Calculated properties

titanium-doped Hf0.5Zr0.5O2 in the polar Pca2_1 phase, Ti on 6.25% of cation sites, (111) thin film under -2% biaxial strain, one quasirandom Hf15Zr15Ti2O64 supercell | r²SCAN+rVV10 (remark: not checked against measurements) | calculated band gap (counting any defect levels) 3.5 eV
monoclinic hafnium dioxide, Ag in an interstitial position (Ag_i), ground-state configuration in each charge state | HSE (remark: the supercell may bias an open shell's anisotropy; not checked against measurements) | lowest principal value of the elastic dipole (positive if it expands the crystal) (charge +2, Fermi level at the valence band top) 7.0 eV | middle principal value of the elastic dipole (positive if it expands the crystal) (charge +2, Fermi level at the valence band top) 18.2 eV | highest principal value of the elastic dipole (positive if it expands the crystal) (charge +2, Fermi level at the valence band top) 20.6 eV
thermal ALD of NiSi2 on Si-terminated NiSi2(111) from Ni(CH2CHCH2)2, then SiHCl3, then H2, doses: 10 Pa for 2 s then 100 Pa for 10 s then 100 Pa for 10 s, with 5 s purges | a mean-field microkinetic model on optB88-vdW//rev-vdW-DF2 (worse than guessing on published processes) (remark: this model missed its lab check; growth from the precursor alone may be false; the model has no sink for the precursor's carbon, so any that stays limits growth; saturation is unsure, as dense layers rebuild the surface; self-limited growth, off the film's composition; may be a numerical spike; growth that counts as self-limited may still rise with the dose) | net Ni growth per cycle (300 °C) 8.2 atoms/nm² | net Si growth per cycle (300 °C) 0.059 atoms/nm²
vacancy-compensated Yb-doped Pca2₁ Hf0.5Zr0.5O2, Yb on 6.25% of cation sites and vacancies on 1.56% of O sites, zero stress, one Hf15Zr15Yb2O63 SQS supercell, coherent switching path through the t-phase | LDA (remark: the same calculation in r2SCAN+rVV10 missed its lab check; real films switch at far lower fields) | intrinsic coercive field from the path's steepest slope (forward) 9.7 MV/cm | intrinsic coercive field from the path's steepest slope (backward) 8.8 MV/cm